DFT results

formula  space group  system  theory  result  observed
Mn2CrTeS2  No. 72  (0 3 1) slab  DFT (r2SCAN)  E_surf 0.49 J/m^2  -
Ta2WC3  No. 164  -  DFT (r2SCAN)  bulk modulus K 355 GPa  -
K5HfO3N  P-1  -  DFT (r2SCAN)  crystallographic density Dx 2.73 g/cm3; energy relative to competing phases 39 meV/atom; cohesive energy 4.03 eV atom⁻¹  -
Ca3TeSe2  No. 12  -  DFT (r2SCAN)  crystallographic density Dx 3.98 g/cm3; energy relative to competing phases 23 meV/atom; cohesive energy 4.43 eV atom⁻¹  -
LaCo2Ir2B4  No. 81  -  DFT (r2SCAN)  crystallographic density Dx 10.60 g/cm3; energy relative to competing phases 90 meV/atom; cohesive energy 6.33 eV atom⁻¹; density of states at the Fermi level 0.26 per eV per atom  -
BaSr2MoSe6  No. 142  -  DFT (r2SCAN)  ΔEf -1.51 eV atom⁻¹  -
TiTa3C  No. 38  -  DFT (r2SCAN)  ΔEf -0.30 eV atom⁻¹  -
CuHg2AlS4  No. 82  -  DFT (r2SCAN)  mean atomic volume 21.8 Å^3/atom  -
BeB2O4  No. 7  -  DFT (r2SCAN)  crystallographic density Dx 3.20 g/cm3; energy relative to competing phases 37 meV/atom; cohesive energy 6.60 eV atom⁻¹  -
CuNi4O5  No. 87  -  r2SCAN+U  total magnetic moment per atom 0.00 μB/atom  -
YMgFe2  Pmma  -  DFT (r2SCAN)  ΔEf 0.00 eV atom⁻¹  -
CuNiCoFeO4  No. 11  -  r2SCAN+U  calculated bandgap energy 0.81 eV  -
Mo3Al4B2  P-1  -  DFT (r2SCAN)  total magnetic moment per atom 0.00 μB/atom  -
zirconium(IV) bromide  No. 13  -  diffusion Monte Carlo on cohesion (with LDA's fixed nodes)  E_coh (DMC) 3.94 eV atom⁻¹  ZrBr4 (Pa-3): cohesive energy = 3.75 eV per atom (heats of formation)
CuHfVO5  No. 12  -  DFT (r2SCAN)  mean atomic volume 13.9 Å^3/atom  -
CrZr4O8  No. 18  double counting: following, bands: pbesol, kelvin: 600  PBEsol+DMFT at 600 K  proportion of states on the magnetic ions at the poorer edge of the DMFT band gap, defined as 0 if the gap is absent or set by a broad band 0.00 %  -